DFT results

* La3Ir, (100)-oriented slab, thickness of about 11 Å, with substitution of the outermost La by Ce: PBEsol work function 3.07 eV
* rhombohedral CoRhF6(11-20) surface in No. 148, 9.9 Å thick film: HSE06 E_vac − E_VBM 9.00 eV
* SrNiF6 in R-3m, (11-20) surface, 3.6 Å film: HSE06 mean nearest-neighbour (NN) spacing 1.868 Å, slab thickness d between the centres of the outermost atoms 2.447 Å, minimum nearest-neighbour distance 1.770 Å
* monoclinic FeAuSb4(110) surface in No. 10, 6.3 Å thick film: PBEsol average DOS within approximately ±0.2 eV of the Fermi level 0.414 states/eV per atom
* monoclinic ZrPS in No. 12, neutral interstitial zirconium, vs. pure elements, 30 atoms/cell: LDA (remark: doubtful: it includes the strain energy of another functional's geometry) formation enthalpy -0.03 eV
* tetragonal TaNb4CN4 in No. 107, neutral nitrogen vacancy (site 3 of 4), calculated in a cell of 50 atoms: HSE06 (remark: doubtful: the average over energy may be far from the value at the Fermi level itself, and can even change the other way) average DOS within approximately ±0.4 eV of the Fermi level 0.275 states/eV per atom
* trigonal LaScNi2Sn2(10-10) surface in No. 164, 3.8 Å thick film: PBEsol+DMFT maximum dynamically screened moment of a d shell in the paramagnetic state 0.116 μ_B, instantaneous d-shell moment (maximum over sites) 0.987 μ_B, effective mass enhancement 1.173
* monoclinic LiBiSe in No. 11: SOGGA cell volume per atom 25.4 Å³/atom
* tetragonal Li2TlAsS4(100) surface in No. 121, 16.5 Å thick film: TM E_vac − E_VBM 5.95 eV
* cubic RuSn(110) surface in No. 221, 9.0 Å thick film: vdW-DF3-opt1 (remark: doubtful) work function 4.80 eV
* Ba2Pd6AlSb in R-3m, (11-20) surface, 6.8 Å film: r2SCAN (remark: doubtful: the cells may differ in a second way, such as a distortion that only some of them made, so their differences needn't come from the stated change) average DOS within approximately ±0.2 eV of the Fermi level 0.385 states/eV per atom
* Ca2Pt2GaSn3 in Cm, (010) surface, 10.9 Å film: r2SCAN surface energy 0.93 J m⁻²
* Sc4Pd2Ag in R-3m, (0001) surface, 22.2 Å film: MGGAC average DOS within approximately ±0.2 eV of the Fermi level 0.841 states/eV per atom
* cubic IrRhZnSi in No. 216: r2SCAN unit-cell edge length a 5.917 Å, theoretical density 12.46 g cm⁻³, mean nearest-neighbour (NN) spacing 2.562 Å, minimum nearest-neighbour distance 2.562 Å
* triclinic Hf2Nb2C3 in No. 2, neutral carbon vacancy (next to 3 Hf and 3 Nb), vs. pure elements, 35 atoms/cell: r2SCAN formation enthalpy 2.75 eV
* In6N3PAs2 in P31m, (10-10) surface, 17.3 Å film: r2SCAN mean nearest-neighbour (NN) spacing 2.260 Å, slab thickness d between the centres of the outermost atoms 16.84 Å, minimum nearest-neighbour distance 2.067 Å
* La2Sb in I4/mmm, (100) surface, 6.9 Å film: r2SCAN average DOS within approximately ±0.2 eV of the Fermi level 1.447 states/eV per atom
* tetragonal MgHg4S4Te in No. 119: r2SCAN unit-cell edge length a 4.278 Å, c-axis lattice parameter 29.59 Å, theoretical density 6.639 g cm⁻³, mean nearest-neighbour (NN) spacing 2.572 Å, average bond length from S to its 4 closest atoms 2.556 Å
* trigonal NiCuIn3 in No. 156: r2SCAN unit-cell edge length a 4.463 Å, c-axis lattice parameter 5.286 Å
* cubic Cs4HF3 in No. 221: r2SCAN unit-cell edge length a 6.066 Å
* tetragonal Hf2MnFeIr2Al2 in No. 115, vanadium substitutional on manganese, substituted fraction x = 1/4: GAM (remark: doubtful: it includes the strain energy of another functional's geometry) ΔE_sub 0.06 eV
* kesterite Cu2ZnGeTe4, bromine substitutional on tellurium, substituted fraction x = 1/16: mBEEF (remark: doubtful: it includes the strain energy of another functional's geometry) ΔE_sub 0.23 eV
* orthorhombic Sc3FeAg2 in No. 65: LDA average DOS within approximately ±0.4 eV of the Fermi level 0.816 states/eV per atom
* Ba2UMnS4O2 in I4/mmm: HSE06 calculated VBM–CBM gap 1.62 eV